DFT results

SiI4 adsorbed on Si-terminated TaSi2(10-12) | rev-vdW-DF2 (remark: some starts fell apart, so it may be short-lived) | adsorption-induced change in zero-point energy: 0.01 eV | net atoms-in-molecules (AIM) charge of the adsorbate: -0.10 e | work-function difference between the surface with and without the adsorbate, one adsorbate per 1.53 nm²: -0.39 eV | highest adsorbate normal-mode frequency (harmonic approximation): 381 cm-1
initially clean amorphous InGaZnO4 with 5.2 adsorbed H atoms per nm², cell area 1.16 nm² | r²SCAN+rVV10 (remark: a rebuilt layer, which a real surface needn't reach; one patch of a glass that a learned potential made) | Q_Bader (mean, before modification) of surface O that ends up bonded to 1 added H: -1.25 e | mean Bader charge of surface O bonded to 1 added H, after modification: -1.27 e | mean length of the intact back bonds to Ga, Zn before the modification (surface O bonded to 1 H of the added atoms): 1.846 Å | mean length of the intact back bonds to Ga, Zn after the modification (surface O bonded to 1 H of the added atoms): 1.896 Å
the reaction Ti(N(CH3)2)2Cl* → Ti(N(CH3)2)2* + Cl* on Al-terminated γ-TiAl(110) | RPBE//rev-vdW-DF2 (remark: this method puts whole depositions too far uphill; may include the slab's own magnetism) | reaction energy for separately adsorbed reactants and products: 0.38 eV
gaseous (cyclopentadienyl)trimethoxotitanium (TiCp(OMe)3), C atom (bonded to H, 2 C and Ti; one of 5 alike), single molecule in vacuum | r²SCAN+rVV10 | d_C-H: 1.08 angstrom | shortest C–C bond length: 1.41 angstrom | C-C bond length (max): 1.42 angstrom | d_C-Ti: 2.41 angstrom
SnNaS2 (space group No. 166), cell and coordinates from the r²SCAN meta-GGA | PBEsol + Boltzmann transport with a constant relaxation time (remark: the same calculation in r2SCAN missed its lab check on Hall coefficients for a constant mean free path; the lattice has imaginary phonons at 295 K in one or more functionals; a component's sign depends on the scattering that is assumed; so anisotropic that a polycrystal's value can lie far from the mean) | ordinary R_H at 295 K (H ∥ a, low-field limit, negative if electron-like): -2.97 ×10⁻¹⁰ m³/C | low-field ordinary R_H (295 K, H ∥ c): -6.28 ×10⁻¹⁰ m³/C | directional mean of the ordinary Hall coefficient for ω_cτ ≪ 1 at 295 K (R_H < 0 for electrons): -4.08 ×10⁻¹⁰ m³/C
H–Ge(100)(2×1) with one Ge–H bond per dimer atom, band of the Ge-N stretch of N bonded to two C and Ge (mixed with the skeletal bend at N bonded to two C and Ge; one mode per cell) at the reacting site after the step Ge-H* + SiMe3(NMe2) → Ge-NMe2* + SiHMe3, simulation cell of 1.3 nm² | DFT (PBEsol) (remark: not checked against measurements; the product may have lower forms) | infrared intensity per cell for polarization perpendicular to the surface: 6.6 km/mol
gaseous W(CO)4(SMe2), name: tetracarbonyl(dimethyl sulfide)tungsten | r²SCAN-D4//ωB97X-D3(BJ) (remark: not checked against measurements) | IP_vert: 7.56 eV | AIE: 7.33 eV | vertical first electron affinity: 1.31 eV | adiabatic electron affinity E_ea: 1.60 eV | anion vertical detachment energy: 1.80 eV
sinoite (Si2N2O), oxygen on the nitrogen site neighboring a fluorine dopant on an oxygen site (O_N–F_O), charge -2, atom: F with 1 Si at 1.81 Å, part of the defect | PBEsol ΔSCF on r²SCAN geometries (remark: such values missed their lab check, which had only other elements) | F 1s BE shift referenced to the fluorine-on-oxygen defect with charge +1: -6.30 eV